First-principles data

DFT (r2SCAN) predicts that rhombohedral Sc3FeCo8 intermetallic [R3m] has a nearest neighbours (Co–Co) of 2.38 Å, a nearest neighbours (Sc–Co) of 2.73 Å and a nearest neighbours (Fe–Co) of 2.76 Å.

DFT (r2SCAN) gives tetragonal BaGa2Sn2 intermetallic [I4/mmm] a nearest neighbours (Ga–Ga) of 2.54 Å, a nearest neighbours (Ga–Sn) of 2.87 Å and a nearest neighbours (Ba–Sn) of 3.65 Å.

r2SCAN+rVV10 gives monoclinic thallium praseodymium dysprosium telluride Tl3Pr2DyTe6 [C2/m] a nearest neighbours (Dy–Te) of 3.09 Å, a nearest neighbours (Pr–Te) of 3.19 Å and a nearest neighbours (Tl–Te) of 3.42 Å.

DFT (r2SCAN) predicts that rhombohedral Am6TeO12 [R-3] has a nearest neighbours (Te–O) of 1.96 Å and a nearest neighbours (Am–O) of 2.24 Å.

DFT (r2SCAN) gives BaCuAl2 [R-3m] a nearest neighbours (Cu–Al) of 2.53 Å and a nearest neighbours (Ba–Al) of 3.58 Å.

DFT (r2SCAN) gives orthorhombic platinum antimonide PtSb2 [Pnnm] a nearest neighbours (Pt–Sb) of 2.67 Å.

DFT (r2SCAN) predicts that monoclinic Gd(IO3)3 [P2_1/c] has a nearest neighbours (I–O) of 1.81 Å and a nearest neighbours (Gd–O) of 2.34 Å.

r2SCAN+rVV10 gives HfS2 [P63/mmc] a nearest neighbours (Hf–S) of 2.54 Å.

DFT (r2SCAN) gives V3Cr2 [I4/mmm] a nearest neighbours (V–Cr) of 2.52 Å.

DFT (r2SCAN) gives hexagonal yttrium rhodium tin arsenide Y3Rh9Sn3As2 [P-62m] a nearest neighbours (Rh–As) of 2.47 Å, a nearest neighbours (Rh–Sn) of 2.73 Å and a nearest neighbours (Y–Rh) of 2.88 Å.

DFT (r2SCAN) predicts that Mn2Pd6Cu [Fmmm] has a nearest neighbours (Mn–Pd) of 2.61 Å and a nearest neighbours (Pd–Cu) of 2.64 Å.

DFT (r2SCAN) gives tetragonal Y2ScIn3 intermetallic [P4/mmm] a nearest neighbours (Sc–In) of 3.09 Å and a nearest neighbours (Y–In) of 3.25 Å.

DFT (r2SCAN) gives trigonal EuSnSbO6 [P312] a nearest neighbours (Sb–O) of 1.99 Å, a nearest neighbours (Sn–O) of 2.07 Å and a nearest neighbours (Eu–O) of 2.37 Å.

DFT (r2SCAN) gives tetragonal BaCa2Ag2 intermetallic [I4/mmm] a nearest neighbours (Ag–Ag) of 2.84 Å, a nearest neighbours (Ca–Ag) of 3.18 Å and a nearest neighbours (Ba–Ag) of 3.78 Å.

r2SCAN+rVV10 predicts that orthorhombic sodium calcium chloride NaCa2Cl5 [Cmcm] has a nearest neighbours (Ca–Cl) of 2.65 Å and a nearest neighbours (Na–Cl) of 2.70 Å.

DFT (r2SCAN) predicts that tetragonal Mg2Pd9Ag intermetallic [P4/mmm] has a nearest neighbours (Mg–Pd) of 2.77 Å, a nearest neighbours (Pd–Pd) of 2.77 Å and a nearest neighbours (Pd–Ag) of 2.79 Å.